{"compound": "Al substituting for Cu at the Σ5 (310)[001] symmetric tilt grain boundary in fcc Cu", "system": "one Al atom per 0.20 nm² of boundary, pulled along its normal at 0 K with the lateral lattice held, 40-site bicrystal 3.6 Å across at its narrowest with boundaries 12 Å apart, strain counted from the clean bicrystal's length", "method": "r²SCAN", "remark": "not fully relaxed", "radius of the largest cavity at a strain of 21%, from its centre to the nearest nucleus [angstrom]": 2.6, "maximum lateral displacement between neighbouring atoms at 21% strain [angstrom]": 1.0}